Computed values

Crystal	Space group	Theory	Remark	E_f [eV/atom]
CdZn3S2Se2	Cm	DFT-PBEsol	-	-0.70
NiCu2Al	I4/mmm	rev-vdW-DF2	doubtful: it includes the strain energy of another functional's geometry	-0.27
magnesium cadmium mercury selenide Mg2CdHgSe4	P3m1, trigonal	r2SCAN+SOC	doubtful: it includes the strain energy of another functional's geometry	-0.99
Nb5VW4 intermetallic	P4/mmm, tetragonal	MACE-MPA-0 (machine-learned potential)	-	-0.02
Hf2Zr2SeS3Te4	Cm	rev-vdW-DF2	-	-1.20
YScAgCu	F-43m	rev-vdW-DF2	doubtful: it includes the strain energy of another functional's geometry	-0.27
Zr4Ni4LiAg	P4/m	r2SCAN+rVV10	doubtful: it includes the strain energy of another functional's geometry	-0.31
Co2ZnSn4	R-3m	r2SCAN+rVV10	-	0.00